First-principles data

Compound & Case & Method & Remark & IR intensity per cell from the dynamic dipole normal to the surface [km/mol] \\
\hline
α-cristobalite SiO2(101) with 4.9 single silanols per nm² & band of the torsion of OH bonded to Si (mixed with the C-O stretch of O bonded to Al and C; Al-O stretch of O bonded to Al and C; the higher in wavenumber of 2 such; one mode per cell) at the reacting site after the step O-SiMe3* + AlMe2(OiPr) → O-AlMe(OiPr)* + SiMe4 (earlier: SiMe3(NMe2) binds at O-H and loses NMe2 as HNMe2), 1.6 nm² cell & r2SCAN+rVV10 & not checked against measurements; the product may have lower forms & 85 \\
adsorbate-free (-111) face of monoclinic-phase HfO2 & band of the antisymmetric Hf-O stretch of O bonded to four Hf (one mode per cell) at the reacting site after the step HfCl3* → HfCl2* + Cl* (earlier: HfCl4 dissociates at its bond to Cl), supercell cross-section 1.3 nm² & rev-vdW-DF2 & not checked against measurements; the product may have lower forms; less sure, as it couples to atoms that were held & 18 \\